* zincblende AlSb, -2.4% [110] uniaxial strain: HSE calculated smallest direct gap 2.287 eV [expt.: unstrained AlSb (F-43m): smallest direct gap 2.32 eV]